Computed values

Formula & Space group & Method & Result \\
\hline
Sr$_3$Gd$_4$O$_9$ & R3, rhombohedral & r2SCAN and HSE06 & largest longitudinal piezoelectric stress constant 0.65 C m⁻²; largest longitudinal piezoelectric modulus d 3.9 pC/N; highest shear-mode piezoelectric charge coefficient 7.5 pC/N; hydrostatic charge coefficient d$_h$ (absolute value) 1.6 pC/N; maximum longitudinal piezoelectric voltage coefficient 22.4 mV m/N; largest squared electromechanical coupling coefficient for thickness vibration 1.0 % \\
MgIn$_2$HfO$_6$ & R3, rhombohedral & DFT-r2SCAN & phonon frequency ω of the mode with the highest Raman intensity 459 cm^-1; percentage of the total Raman spectral area in the strongest line 14; absolute Raman scattering efficiency of the strongest line 37 ×10⁻⁹ per cm per sr; total Raman scattering efficiency S 260 ×10⁻⁹ per cm per sr; average high-frequency dielectric constant ε$_∞$ 4.06 \\